Computed values

Calculations on trigonal CaMg₂As₂ (0001) contacted by CsCl-type NdZn (111) with r2SCAN+rVV10 with HSE06 band edges (remark: this method failed a lab check: a barrier's change between two metals on one substrate; 4f levels left out) yield a Schottky barrier height for electrons of 0.579 eV and a Schottky barrier height for holes of 1.26 eV.
Calculations on the InAs/In₀.₅Al₀.₅As interface, coherently strained to (001)-oriented InAs with HSE06 with spin–orbit coupling yield a CBM of the second layer relative to the first layer of 0.621 eV, a VBM of the first layer relative to the second layer of 0.107 eV, a calculated band gap of the first layer of 0.300 eV and a calculated band gap of the second layer of 1.03 eV.